First-principles data

When a C atom (in a molecule with no bond to the surface; bonded to 2 C; one of 2 alike) of intact adsorbed 3-hexyne on amorphous SiO₂ with a surface OH density of 4.1 nm⁻² (0.69 nm⁻² coverage) is calculated with PBEsol ΔSCF on r2SCAN+rVV10 geometries (remark: not checked against measurements; one small patch, and a learned potential made the glass; the surface is metastable, as it has a lower form), the core-level C 1s binding-energy shift (relative to C bonded to 2 C in gaseous hexyne) is 0.53 eV.